Computed values

| Crystal | Symmetry | System | Theory | Remark | Result |
|---|---|---|---|---|---|
| CdAl₄As₄S | R3m | +1.5% biaxial strain in (0001), no Poisson relaxation | PET-MAD-S 1.6 (machine-learned potential) | - | energy relative to the unstrained cell 5.091 meV/atom; mean in-plane stress, positive in tension 2.264 GPa |
| β-Ga2Se3 | Cc | +1.6% biaxial strain in the (001) plane | r2SCAN+rVV10 | - | energy relative to the unstrained cell 3.315 meV/atom; mean in-plane stress, positive in tension 1.292 GPa |
| Sr₂Bi₂O₇ | Imma | -0.8% axial strain in the [001] direction | r2SCAN+D3(BJ)+SOC | - | energy relative to the unstrained cell 0.499 meV/atom; uniaxial stress, positive in tension -1.339 GPa |
| Al₂PSb | P-4m2 | +1% (110) biaxial strain | DFT (PBEsol) | - | energy relative to the unstrained cell 1.439 meV/atom; mean in-plane stress, positive in tension 0.959 GPa |
| ScInAl₂N₄ | C2/m | +1% (001) biaxial strain | DFT (r2SCAN) | - | energy relative to the unstrained cell 2.566 meV/atom; mean in-plane stress, positive in tension 4.249 GPa |
| Cd₃Zn₂Se₂Te₃ | Imm2 | -1% (010) biaxial strain | DFT (PBEsol) | - | energy relative to the unstrained cell 1.445 meV/atom; mean in-plane stress, positive in tension -0.797 GPa |
| Ge₅SnS₅Te | P3m1 | -2.4% (0001) biaxial strain | r2SCAN+rVV10 | doubtful: it relaxed to a cell whose proportions differ from the given one's by over 8% | energy relative to the unstrained cell 0.424 meV/atom; mean in-plane stress, positive in tension -0.435 GPa |
| Nb₃In | Pm-3n | +1% biaxial strain in (110), no Poisson relaxation | PET-OMAD-S (machine-learned potential) | - | energy relative to the unstrained cell 3.397 meV/atom; mean in-plane stress, positive in tension 2.899 GPa |
| Pt₂P₃N | P2₁ | -4.5% strain along [010], no Poisson relaxation | DFT (r2SCAN) | - | energy relative to the unstrained cell 40.41 meV/atom; uniaxial stress, positive in tension -21.58 GPa |
| antiperovskite Ca3SnO | Pm-3m | -1.5% uniaxial strain along [111] | CHGNet 0.3.0 (machine-learned potential) | - | energy relative to the unstrained cell 0.813 meV/atom; uniaxial stress, positive in tension -0.806 GPa |
| Ge₅Si₃ | Pm | +3.6% (001) biaxial strain | DFT (PBEsol) | - | energy relative to the unstrained cell 29.45 meV/atom; mean in-plane stress, positive in tension 5.680 GPa |
| NaCl-type tin monoselenide | - | -4.5% axial strain in the [111] direction | Hartree-Fock+SOC | - | energy relative to the unstrained cell 23.39 meV/atom; uniaxial stress, positive in tension -3.658 GPa |
| BeTe | P42/mnm | -1% uniaxial strain along [110] | r2SCAN+D4 | - | energy relative to the unstrained cell 0.418 meV/atom; uniaxial stress, positive in tension -0.564 GPa |
| Sr2ZrTiO6 | C2/m | -1.6% biaxial strain in the (001) plane | DFT (PBEsol) | - | energy relative to the unstrained cell 6.184 meV/atom; mean in-plane stress, positive in tension -4.931 GPa |
| Si (silicon) | C2/m | +1% axial strain in the [100] direction | SCC-DFTB (tight binding) | - | energy relative to the unstrained cell 0.873 meV/atom; uniaxial stress, positive in tension 1.327 GPa |
| GaSnSb | P-3m1 | +3% axial strain in the [1-100] direction | hybrid DFT (HSE06) | - | energy relative to the unstrained cell 6.069 meV/atom; uniaxial stress, positive in tension 2.080 GPa |
| LiAuH₂ | R-3m | +3% axial strain in the [0001] direction | WC | - | energy relative to the unstrained cell 2.392 meV/atom; uniaxial stress, positive in tension 2.643 GPa |
| Na2LiInBr2Cl4 | P1 | +0.8% uniaxial strain along [100] | DFT (PBEsol) | - | energy relative to the unstrained cell 0.149 meV/atom; uniaxial stress, positive in tension 0.226 GPa |
| MoPt4 | I4/m | +1% biaxial strain in the (001) plane, other dimensions held | PET-OMat-S (machine-learned potential) | - | energy relative to the unstrained cell 5.257 meV/atom; mean in-plane stress, positive in tension 5.262 GPa |
| 1T-PdSe2 | P-3m1 | -1% uniaxial strain along [0001] | MACE-MPA-0 (machine-learned potential) | - | energy relative to the unstrained cell 0.241 meV/atom; uniaxial stress, positive in tension -0.379 GPa |
| Ca2Sn3O8 | C2/m | +1% uniaxial strain along [010] | rigid-ion Morse (force field) | - | energy relative to the unstrained cell 0.809 meV/atom; uniaxial stress, positive in tension 1.860 GPa |
| KNbO3 | Amm2 | -0.8% biaxial strain in the (010) plane | optB88-vdW | - | energy relative to the unstrained cell 1.791 meV/atom; mean in-plane stress, positive in tension -2.664 GPa |
| BN | P-6m2 | +0.5% uniaxial strain along [0001] | r2SCAN+rVV10 | - | energy relative to the unstrained cell 0.025 meV/atom; uniaxial stress, positive in tension 0.183 GPa |
| AlB5P5As | Pm | +2% uniaxial strain along [010], other dimensions held | GFN1-xTB (tight binding) | - | energy relative to the unstrained cell 4.284 meV/atom; uniaxial stress, positive in tension 4.946 GPa |